We ran RPBE on O diffusion along the symmetrical [1-10] tilt boundary (Σ = 3, (112) boundary plane) in body-centred cubic Mo (remark: the same calculation in r2SCAN missed its lab check) and found that its energy of the substitutional O above the most stable state of O there is 1.28 eV and its energy of the interstitial O above the most stable state of O there is 0.00 eV.
We ran DFT (PBEsol) on oxygen diffusion along the (11-21)[1-100] symmetric tilt grain boundary in hexagonal close-packed ruthenium (remark: the same calculation in r2SCAN missed its lab check) and found that its energy of the substitutional O above the most stable state of O there is 0.10 eV and its energy of the interstitial O above the most stable state of O there is 0.00 eV.